Computed values

Crystal  Symmetry  Functional  CIELAB lightness L*  a* (CIELAB colour)  b*  C* (CIELAB color)
Ir2CsAs2  I4/mmm  r2SCAN meta-GGA  67  -5  -3  5
RhNbTiHf  P4mm  r2SCAN meta-GGA  80  3  8  8
Sn4Ir4Y3  Immm  r2SCAN meta-GGA  72  0.00  7  7
SnYGe2  P4/mmm  r2SCAN meta-GGA  88  2  2  2
GaPtTiMg  F-43m  r2SCAN meta-GGA  71  8  -2  9
TiVPd  P4/nmm  r2SCAN meta-GGA  80  -1  3  3
Sc4NiRu2Zn  R-3m  r2SCAN meta-GGA  71  4  1  4
Ni7Cr  P-6m2  r2SCAN meta-GGA  84  1  6  6